First-principles data

Task: estimate the PBE result for the (110) tetragonal CoAgAl2 surface [P4/mmm] (slab thickness = 8.2 Å).
Answer: DOS near EF (about ±0.2 eV) 0.507 states/eV per atom and largest single-site spin moment (m_max) 0.126 μ_B

Task: estimate the PBEsol result for the (100) surface of HfTiCSi [Pmn21] (4.6 Å film).
Answer: DOS near EF (about ±0.2 eV) 0.627 states/eV per atom